{"formula": "β-Ga2O3", "sg": "C2/m", "case": "interstitial O, in its lowest form at each charge", "xc": "DD-r²SCAN", "remark": "not checked against measurements", "lowest eigenvalue of the elastic dipole tensor in charge state 0 (positive for lattice expansion) [eV]": 5.2, "intermediate eigenvalue of the elastic dipole tensor in charge state 0 (positive for lattice expansion) [eV]": 10.7, "largest eigenvalue of the defect force-dipole tensor at charge 0 (positive when the defect expands the lattice) [eV]": 16.9}
{"formula": "aluminum nitride (AlN)", "case": "nearest-neighbor Si_{Al}–C_{N} pair, energetically preferred configuration in each charge state", "xc": "HSE", "remark": "the pair may not be bound; not checked against measurements", "minimum principal component of the elastic dipole tensor, charge state +2, Fermi level at the valence band maximum (positive for expansion) [eV]": -6.2, "elastic dipole tensor, middle principal component, q = +2, E_F at VBM, positive if the defect expands the lattice [eV]": 0.3, "most positive principal value of the elastic dipole tensor for charge state +2, Fermi level pinned at the VBM (positive for an expansive defect) [eV]": 12.5}
{"formula": "quartz (silica)", "sg": "P3_221, No. 154", "case": "nearest-neighbor F_{i}–B_{Si} pair, energetically preferred configuration in each charge state", "xc": "DD-r²SCAN", "remark": "the supercell may bias an open shell's anisotropy; not checked against measurements", "minimum principal component of the elastic dipole tensor, charge state -1, Fermi level at the valence band maximum (positive for expansion) [eV]": -2.0, "elastic dipole tensor, middle principal component, q = -1, E_F at VBM, positive if the defect expands the lattice [eV]": 2.1, "most positive principal value of the elastic dipole tensor for charge state -1, Fermi level pinned at the VBM (positive for an expansive defect) [eV]": 3.8}
{"formula": "anatase titanium dioxide", "case": "Cr_{Ti} center, energetically preferred configuration in each charge state", "xc": "r²SCAN", "remark": "the supercell may bias an open shell's anisotropy; not checked against measurements", "minimum principal component of the elastic dipole tensor, charge state -1, Fermi level at the valence band maximum (positive for expansion) [eV]": -2.9, "elastic dipole tensor, middle principal component, q = -1, E_F at VBM, positive if the defect expands the lattice [eV]": 1.9, "most positive principal value of the elastic dipole tensor for charge state -1, Fermi level pinned at the VBM (positive for an expansive defect) [eV]": 1.9}
{"formula": "khatyrkite (copper dialuminide)", "case": "Hf_{Cu} center", "xc": "r²SCAN", "remark": "not checked against measurements", "lowest eigenvalue of the elastic dipole tensor (positive for lattice expansion) [eV]": 13.1, "P_2, elastic dipole tensor eigenvalue with P_1 ≤ P_2 ≤ P_3 (positive for expansion) [eV]": 13.1, "elastic dipole tensor, max. principal value (> 0 for expansion) [eV]": 17.0}
{"formula": "ferroelectric orthorhombic hafnium oxide", "case": "Ti_{i} center, in the energetically most favorable arrangement on its migration route", "xc": "HSE", "remark": "depends on the cell's size; the supercell may bias an open shell's anisotropy; not checked against measurements", "minimum principal component of the elastic dipole tensor, charge state +2, Fermi level at the valence band maximum (positive for expansion) [eV]": 19.2, "elastic dipole tensor, middle principal component, q = +2, E_F at VBM, positive if the defect expands the lattice [eV]": 20.9, "most positive principal value of the elastic dipole tensor for charge state +2, Fermi level pinned at the VBM (positive for an expansive defect) [eV]": 34.1}
{"formula": "zircon-type hafnium silicate", "case": "Sb_{Hf} center, energetically preferred configuration in each charge state", "xc": "HSE", "remark": "not checked against measurements", "minimum principal component of the elastic dipole tensor, charge state -1, Fermi level at the valence band maximum (positive for expansion) [eV]": 16.1, "elastic dipole tensor, middle principal component, q = -1, E_F at VBM, positive if the defect expands the lattice [eV]": 16.1, "most positive principal value of the elastic dipole tensor for charge state -1, Fermi level pinned at the VBM (positive for an expansive defect) [eV]": 17.6}
{"formula": "gallium nitride (GaN)", "case": "nearest-neighbor V_{N}–P_{N} pair, energetically preferred configuration in each charge state", "xc": "HSE", "remark": "not checked against measurements", "minimum principal component of the elastic dipole tensor, charge state -1, Fermi level at the valence band maximum (positive for expansion) [eV]": 5.5, "elastic dipole tensor, middle principal component, q = -1, E_F at VBM, positive if the defect expands the lattice [eV]": 12.1, "most positive principal value of the elastic dipole tensor for charge state -1, Fermi level pinned at the VBM (positive for an expansive defect) [eV]": 29.7}